Simulation summary

NpO2 in Fm-3m by DFT-HSE06 → max. atomic moment 2.69 Bohr magnetons, μ_0M 0.88 T, lowest energy among non-FM spin configurations, referenced to FM 3 meV per magnetic atom
half-Heusler PtTiSb by r2SCAN+rVV10 → max. atomic moment 0.85 Bohr magnetons, μ_0M 0.19 T, magnitude of the spin polarisation P at the Fermi energy 98 %, lowest energy among non-FM spin configurations, referenced to FM 43 meV per magnetic atom
Ni4CaSr in R-3m by DFT-r2SCAN (remark: the magnetic order is undecided) → max. atomic moment 0.25 Bohr magnetons, μ_0M 0.08 T, magnitude of the spin polarisation P at the Fermi energy 25 %, lowest energy among non-FM spin configurations, referenced to FM 2 meV per magnetic atom
Pa2NiIn4Te2 in I4/mmm by DFT-r2SCAN → max. atomic moment 1.00 Bohr magnetons, μ_0M 0.00 T, magnitude of the spin polarisation P at the Fermi energy 0.0 %, lowest energy among non-FM spin configurations, referenced to FM -29 meV per magnetic atom
Co2HfLu in Fm-3m by DFT-r2SCAN → max. atomic moment 1.25 Bohr magnetons, μ_0M 0.22 T, magnitude of the spin polarisation P at the Fermi energy 51 %, lowest energy among non-FM spin configurations, referenced to FM 68.7 meV per magnetic atom
Ni3Gd5 in I4/mcm by DFT-r2SCAN → max. atomic moment 7.31 Bohr magnetons, μ_0M 2.46 T, magnitude of the spin polarisation P at the Fermi energy 45 %, lowest energy among non-FM spin configurations, referenced to FM 5 meV per magnetic atom
Ni4ThCa in P6/mmm by DFT-r2SCAN (remark: the magnetic order is undecided) → max. atomic moment 0.38 Bohr magnetons, μ_0M 0.00 T, magnitude of the spin polarisation P at the Fermi energy 0.0 %, lowest energy among non-FM spin configurations, referenced to FM -3 meV per magnetic atom
ZrCsTe2 in R-3m by r2SCAN+rVV10 → max. atomic moment 0.31 Bohr magnetons, μ_0M 0.04 T, magnitude of the spin polarisation P at the Fermi energy 29 %, lowest energy among non-FM spin configurations, referenced to FM 0.0 meV per magnetic atom